Simulation summary

At the B1WC level, PbZn<sub>3</sub>SeTe<sub>3</sub> (Amm2) shows a calculated band gap of 1.74 eV.
According to HSE06, HfTa<sub>2</sub>TiO<sub>8</sub> (P2/m) (at 2.5 GPa) has a calculated band gap of 0.00 eV.
According to HSE12, AsOF (P21) (+1% biaxial strain in the (010) plane) has a calculated band gap of 5.50 eV.
According to HSE06, pyrochlore In<sub>2</sub>Si<sub>2</sub>O<sub>7</sub> (+2% biaxial strain in the (001) plane, other dimensions held) has a calculated band gap of 3.38 eV.
At the HISS level, C<sub>6</sub>H<sub>4</sub>F<sub>8</sub>N<sub>2</sub>O<sub>6</sub> (P-1) shows a calculated band gap of 7.32 eV.
According to SCAN+rVV10, NpCo<sub>2</sub> (R-3m) (remark: doubtful) has a calculated band gap of 0.00 eV.
According to HSEsol, Cu2InGaS4 (I-42m) has a calculated band gap of 1.36 eV.
At the DD-RSH-CAM level, Ge<sub>2</sub>H<sub>8</sub>N<sub>2</sub> (P2<sub>1</sub>/c) shows a calculated band gap of 5.89 eV.
According to HSE06, BaCaPb (Pnma) (-1.5% biaxial strain in the (100) plane, other dimensions held) has a calculated band gap of 0.64 eV.
At the r²SCAN+D3(BJ) level, ordered Si<sub>0.5</sub>Ge<sub>0.125</sub>Sn<sub>0.375</sub> (P3m1) (+1.6% biaxial strain in the (0001) plane) shows a calculated band gap of 0.00 eV.
At the optB88-vdW level, Zr3CP (Cmcm) shows a calculated band gap of 0.00 eV.
At the HSE06 level, SrPdAl3 (I4mm) shows a calculated band gap of 0.00 eV.